Simulation summary

Crystal & Space group & System & Theory & Remark & Electron affinity (EA) [eV] & measured \\
\hline
zinc-blende GaN & F-43m & (110) surface, 7.9 Å film & DFT-PBE & - & 4.2 & GaN (P63mc): electron affinity 4.1 eV (n-type) \\
tetragonal lanthanum copper oxyselenide & No. 129 & (100) surface plane, 4.1 Å thick layer & DFT-PBE & - & 2.9 & - \\
orthorhombic AlInP$_2$ & No. 31 & (100) surface plane, 6.0 Å thick layer & DFT (r2SCAN) & - & 4.3 & - \\
hexagonal sodium antimonide & No. 194 & (0001) surface plane, 19.1 Å thick layer & HSE06@PBE & - & 2.1 & Na3Sb (P63/mmc): electron affinity 2.1 eV \\
trigonal Cd$_2$SeTe & No. 156 & (11$\bar{2}$0) surface plane, 8.9 Å thick layer & DFT-PBE & - & 4.0 & - \\
KF & Fm-3m & (110) surface, 7.5 Å film & PBE+D3(BJ) & - & 0.9 & - \\
orthorhombic tantala & No. 59 & (010) surface plane, 13.1 Å thick layer & DFT-PBE & - & 4.4 & Ta2O5 (phase not stated): electron affinity 3.2 eV \\
AlGaTeSe & - & sheet & PBE0@PBE & doubtful & 3.1 & - \\
γ-gallium(II) selenide & No. 160 & 2D sheet, 2 layers thick & PBE0@PBE & - & 3.4 & GaSe (phase not stated): electron affinity 3.35 eV \\
GeAsSe & - & neutral Ge-site vacancy (VGe) (site 1 of 2) in a sheet, 24 atoms/cell & DFT-PBE & - & 4.3 & - \\
trigonal WSSe & No. 164 & 2D sheet, 4 layers thick & DFT (r2SCAN) & - & 3.6 & - \\
rhombohedral caesium dichloroiodide & No. 166 & (11$\bar{2}$0) surface plane, 12.0 Å thick layer & PBE+D3 & - & 3.5 & - \\
BiSbSe3 & R3m & sheet, 2 layers & hybrid DFT (HSE06) & doubtful & 5.0 & - \\
InSc2BN4 & Cm & (010) surface, 3.4 Å film & DFT-PBEsol & doubtful: the cells may differ in a second way, such as a distortion that only some of them made, so their differences needn't come from the stated change & 3.5 & - \\
orthorhombic CoNaF$_4$ & No. 65 & (010) surface plane, 14.2 Å thick layer & PBEsol+U & - & 6.5 & - \\
orthorhombic ZnMg$_5$O$_6$ & No. 65 & (010) surface plane, 19.0 Å thick layer & LAK & - & 1.6 & - \\
trigonal AlGaNAs & No. 156 & (11$\bar{2}$0) surface plane, 7.2 Å thick layer & DFT-PBE & - & 4.5 & - \\
lithium fluoride & - & film, in (001) orientation,, approximately 10 Å thick & DFT (LDA) & - & 0.9 & - \\
beta-Ga2O3 & C2/m & (001) surface, 11.3 Å film & DFT (r2SCAN) & - & 5.3 & Ga2O3 (C2/m): electron affinity 4 eV (approximate) \\
R8 Sn & R-3 & (11-20) surface, 7.0 Å film, hydrogen-capped & RPBE+D3 & - & 3.7 & - \\
Cd2ZnS2Se & I-4m2 & (100) surface, 8.1 Å film & WC & - & 4.3 & - \\
MoSeTe & Cm & sheet, 2 layers & HSE06@PBE & doubtful & 3.5 & - \\
orthorhombic In$_2$BSb$_3$ & No. 44 & (100) surface plane, 4.2 Å thick layer & DFT-PBEsol & - & 3.9 & - \\
tetragonal CuRbTe & No. 129 & (100) surface plane, 9.4 Å thick layer & DFT-PBE & - & 2.2 & - \\
HfZrO4 & - & (010) film, about 10 Å thick (on the ordered crystal's own axes), with S for the outermost O & DFT-PBEsol & - & 4.6 & - \\
monoclinic In$_4$Se$_3$S & No. 8 & 2D sheet, 2 layers thick & r2SCAN+rVV10 & doubtful & 4.4 & - \\
wurtzite MgO & P63mc & (11-20) surface, 6.6 Å film & DFT-PBEsol & - & 2.6 & MgO (Fm-3m): electron affinity 1 eV \\
cubic silver(I) oxide & - & (111) surface plane, 5.4 Å thick layer & DFT-PBEsol & - & 4.7 & - \\
rhombohedral zinc silicon nitride & No. 160 & (11$\bar{2}$0) surface plane, 9.3 Å thick layer & DFT-PBE & - & 4.3 & - \\
lithium niobite (LiNbO$_2$) & - & (11$\bar{2}$0) surface plane, 4.3 Å thick layer & r2SCAN+D3(BJ)-ATM & - & 2.8 & - \\
monoclinic Al$_2$B$_3$P$_5$ & No. 8 & (010) surface plane, 3.4 Å thick layer & HSE06@PBE & - & 3.8 & - \\
monoclinic silicon & No. 12 & (001) surface plane, 11.1 Å slab, dangling bonds saturated with H & DFT-PBE & - & 3.9 & - \\